Computed values

tetragonal WTi₄C₄ (I4/m) by r²SCAN => rigidity modulus 157 GPa, Young's modulus 386 GPa
Ti2Sn2N (R-3m) by r²SCAN => calculated density 6.96 g/cm3, atomization energy per atom 4.93 eV per atom, D(E_F) 0.675 per eV per atom
hexagonal TaUC₂ (P6₃/mmc), (10-12) surface by r²SCAN => work function Φ 3.54 eV
Ni8Al2P (I4/mmm) by r²SCAN => heat of formation -0.47 eV per atom
cubic SnFeTi (F-43m) by r²SCAN => heat of formation -0.11 eV per atom
tetragonal GeAs₂Se₄ (P4₂/m), (1 0 0) surface by r2SCAN+rVV10 => surface energy γ 0.26 J/m2
hexagonal Ge2Sb2Te5 (P-3m1) by r2SCAN+rVV10 => theoretical E_gap 0.33 eV; vs experiment: optical gap = 0.5 eV (hexagonal)
PrNiSn3 (I4mm) by r²SCAN => heat of formation -0.45 eV per atom
tetragonal Co₂O₅P (I4₁/amd) by r²SCAN => heat of formation -1.75 eV per atom
tetragonal Ga₂NiCoTh (P4/nmm) by DFT-LDA => calculated density 10.29 g/cm3, decomposition energy ΔE_d (compound minus competing phases) 6 meV atom⁻¹, D(E_F) 0.83 per eV per atom
Mn3Co4Al (I4/mmm) by r²SCAN => rigidity modulus 125 GPa, Young's modulus 311 GPa
orthorhombic WBe₃N₄ (Pmn2₁) by r²SCAN => average volume per atom 8.9 Å³/atom